r2SCAN+rVV10 run on short-circuited TiN(111)/Pca2_1-Hf0.5Zr0.5O2(001)/TiN(111) heterostructure with each electrode terminated by its Ti plane, 6 cation planes thick, ordered alloy, rock-salt TiN strained to fit the film, abrupt single-domain model, polarization counted from cubic fluorite, at the interface that the polarization points away from (remark: not checked against measurements; the film became distorted at an interface) finished: N_contacts/A for O(film)–Ti(electrode) = 22.7 per nm², minimum distance between O in the film and Ti in the electrode = 2.08 Å, mean separation of film O and electrode Ti atoms in contact across the interface = 2.16 Å, N_contacts/A for Zr(film)–Ti(electrode) = 13.9 per nm², minimum distance between Zr in the film and Ti in the electrode = 2.88 Å, mean separation of film Zr and electrode Ti atoms in contact across the interface = 3.46 Å
r2SCAN+rVV10 run on a shorted capacitor of polar (Pca21) ZrO2 (001) between Ti-ended TiN(111) electrodes, 6 cation planes thick, rock-salt TiN strained to fit the film, abrupt single-domain model, polarization counted from cubic fluorite, at the interface that the polarization points toward (remark: not checked against measurements; the film reconstructed here) finished: N_contacts/A for O(film)–Ti(electrode) = 22.5 per nm², minimum distance between O in the film and Ti in the electrode = 2.01 Å, mean separation of film O and electrode Ti atoms in contact across the interface = 2.16 Å, N_contacts/A for Zr(film)–Ti(electrode) = 23.8 per nm², minimum distance between Zr in the film and Ti in the electrode = 2.74 Å, mean separation of film Zr and electrode Ti atoms in contact across the interface = 3.24 Å
r2SCAN+rVV10 run on tetragonal P4mm PbTiO3(001) slab between two TiN(001) contacts held at the same potential, 17 cation planes thick, ending in TiO2, rock-salt TiN strained to fit the film, abrupt single-domain model, at the interface that the polarization points toward (remark: not checked against measurements; the electrode is strained by up to 8.1%) finished: N_contacts/A for O(film)–Ti(electrode) = 13.3 per nm², minimum distance between O in the film and Ti in the electrode = 2.04 Å, mean separation of film O and electrode Ti atoms in contact across the interface = 2.04 Å, N_contacts/A for Ti(film)–N(electrode) = 6.6 per nm², minimum distance between Ti in the film and N in the electrode = 2.09 Å, mean separation of film Ti and electrode N atoms in contact across the interface = 2.09 Å
r2SCAN+rVV10 run on tetragonal P4mm BaTiO3(001) slab between two TiN(001) contacts held at the same potential, 16 cation planes thick, ending in TiO2 below and BaO above, rock-salt TiN strained to fit the film, abrupt single-domain model, polarized away from the top interface, at the interface that the polarization points toward (remark: not checked against measurements; the electrode is strained by up to 6.1%) finished: N_contacts/A for O(film)–Ti(electrode) = 12.7 per nm², minimum distance between O in the film and Ti in the electrode = 2.00 Å, mean separation of film O and electrode Ti atoms in contact across the interface = 2.02 Å, N_contacts/A for Ti(film)–N(electrode) = 6.4 per nm², minimum distance between Ti in the film and N in the electrode = 2.08 Å, mean separation of film Ti and electrode N atoms in contact across the interface = 2.08 Å
r2SCAN+rVV10 run on a shorted capacitor of tetragonal (P4mm) BaTiO3 (001) between TiC(001) electrodes, 17 cation planes thick, ending in TiO2, rock-salt TiC strained to fit the film, abrupt single-domain model, at the interface that the polarization points away from (remark: not checked against measurements; the electrode is strained by up to 8.2%) finished: N_contacts/A for O(film)–Ti(electrode) = 12.7 per nm², minimum distance between O in the film and Ti in the electrode = 2.09 Å, mean separation of film O and electrode Ti atoms in contact across the interface = 2.09 Å, N_contacts/A for Ti(film)–C(electrode) = 6.4 per nm², minimum distance between Ti in the film and C in the electrode = 2.16 Å, mean separation of film Ti and electrode C atoms in contact across the interface = 2.16 Å
r2SCAN+rVV10 run on a shorted capacitor of polar (Pca21) ZrO2 (111) between Ti(0001) electrodes, 6 cation planes thick, hcp Ti strained to fit the film, single domain, polarization counted from cubic fluorite, at the interface that the polarization points away from (remark: not checked against measurements; the electrode is strained by up to 7.4%; an electrode reconstructed; an interface reacted) finished: N_contacts/A for O(film)–Ti(electrode) = 17.5 per nm², minimum distance between O in the film and Ti in the electrode = 1.97 Å, mean separation of film O and electrode Ti atoms in contact across the interface = 2.08 Å, N_contacts/A for Zr(film)–Ti(electrode) = 39.4 per nm², minimum distance between Zr in the film and Ti in the electrode = 3.00 Å, mean separation of film Zr and electrode Ti atoms in contact across the interface = 3.40 Å